First-principles data

YPtBi (space group F-43m), (110) surface, 4.8 Å film by DFT (PBE) => surface energy per unit area 0.9 J/m²
orthorhombic ordered Ta0.5Nb0.5N (space group Pmc2_1), (010) slab, 17.2 Å film by PET-OMat-S (machine-learned potential) => surface energy per unit area 1.0 J/m²
hcp Pd (space group P6_3/mmc), (0001) slab, 13.7 Å film by MEAM (force field) => surface energy per unit area 1.4 J/m² [expt.: Pd (fcc, Fm-3m): mean surface energy = 2.1 J/m²]
rhombohedral BiTlSeTe (space group R3m), (11-20) slab, 8.7 Å film by DFT (PBE) (remark: doubtful: it includes the strain energy of another functional's geometry) => surface energy per unit area 0.2 J/m²
monoclinic TaAsP (space group C2/m), (010) slab, 10.0 Å film by DFT (r2SCAN) => surface energy per unit area 1.9 J/m²
MgGeO3 ilmenite, (0001) slab, 9.2 Å film by rigid-ion Morse (force field) => surface energy per unit area 1.2 J/m²
MnP-type ZrTe (space group Pnma), (001) slab, 10.5 Å film by DFT (PBE) => surface energy per unit area 1.0 J/m²
rhombohedral ordered KCl0.6Br0.4 (space group R-3m), (11-20) slab, 9.0 Å film by PET-MAD-S 1.6+D3(BJ) (machine-learned potential) => surface energy per unit area 0.4 J/m²
tetragonal Pd2CaAs2 (space group I4/mmm), (100) slab, 4.3 Å film by PET-MAD-S 1.6 (machine-learned potential) => surface energy per unit area 0.8 J/m²
orthorhombic GaIn2P3 (space group Imm2), (100) slab, 6.1 Å film by SevenNet-0 (machine-learned potential) => surface energy per unit area 0.6 J/m²
orthorhombic SiCO4 (space group C222_1), (110) slab, 4.4 Å film by DFT (PBE) (remark: doubtful: it includes the strain energy of another functional's geometry) => surface energy per unit area 0.5 J/m²
rhombohedral LiAgCl2 (space group R-3m), (10-10) slab, 8.6 Å film by DFT (PBE) (remark: doubtful: it includes the strain energy of another functional's geometry) => surface energy per unit area 0.3 J/m²
B20 RhSi (space group P2_13), (001) slab, 4.7 Å film by CHGNet 0.3.0+D3(BJ) (machine-learned potential) => surface energy per unit area 1.3 J/m²
alpha-Ga, (001) slab, 13.4 Å film by rSCAN (remark: doubtful: it includes the strain energy of another functional's geometry) => surface energy per unit area 0.7 J/m² [expt.: Ga (Cmce): mean surface energy = 0.77 J/m² (293 K)]
B20 AlPt, (001) slab, 4.9 Å film by DFT (PBEsol) (remark: doubtful: it includes the strain energy of another functional's geometry) => surface energy per unit area 1.8 J/m²
Th2S3-type Ti2O3, (100) slab, 15.8 Å film by MACE-MPA-0+D3(BJ) (machine-learned potential) => surface energy per unit area 1.5 J/m²